Simulation summary

Ag5NaPo2F2 [I4/mmm, No. 139] by GGA-PBEsol (remark: doubtful: the cell and its end members may not have kept one structure) => Na3PoF–Ag3PoF mixing energy (Pm-3m endmembers as reference) -18.93 meV atom⁻¹